Calculated properties

## clean α-Al₂O₃(0001), surface Al atom (bonded to 3 O, and to I of the adsorbate; 0.4 Å above the adsorbate-free surface's top heavy atom; one of 3 alike) beside reacted HfI4 (split into HfI3 (on Al and O) and I (on Al)), at a coverage of 0.73/nm²
HSE06 ΔSCF on r²SCAN+rVV10 geometries results
remark: its lab check passed, but had no case like this; other products may be lower
ΔE_B(Al 2p3/2) relative to the substrate line: 0.43 eV